Q: What does r²SCAN+rVV10 give for Fm-3m DyH2 (111) deposited on Fm-3m K2Te (111) (remark: this method failed a lab check: work of separation)?
A: The separation work is 0.236 J m-2.

Q: What does r²SCAN+rVV10 give for Im-3m Na (100) deposited on Fm-3m KH (100) (remark: this method failed a lab check: work of separation)?
A: The separation work is 0.168 J m-2.